Simulation summary

| compound | space group | system | method | remark | result |
|---|---|---|---|---|---|
| GeSi₇ | P-43m | - | GFN1-xTB (tight binding) | - | volume 22.3 Å^3/atom |
| Ta₃CaPb₂O₉ | P4/mmm | - | GGA-PBE | doubtful: it includes the strain energy of another functional's geometry | formation enthalpy -2.36 eV atom⁻¹ |
| In₄NP₂As | Amm2 | at 8 GPa | PET-OMat-S (machine-learned potential) | - | volume 22.0 Å^3/atom |
| Ru₃NbO₈ | R-3 | -3.6% uniaxial strain along [1-100], other dimensions held | GGA-PBEsol | - | N(E) within ~0.4 eV of EF 0.631 states/eV per atom |